Computed values

crystal & symmetry & theory & result \\
\hline
MgZn2Cd3SeSTe4 & Cm & DFT (PBEsol) & hole mass (harmonic mean over directions) 0.197 m_e; energy of mixing from Mg3Cd3SeSTe4 and Zn3Cd3SeSTe4 in the Cm structure 7.195 meV/atom \\
Au6InSb & Pmm2 & DFT (PBEsol) & density 16.01 g/cm³; mean distance to the nearest neighbour 2.915 Å; mean distance from In to its 12 nearest neighbours 2.953 Å; mean distance from Sb to its 12 nearest neighbours 2.981 Å \\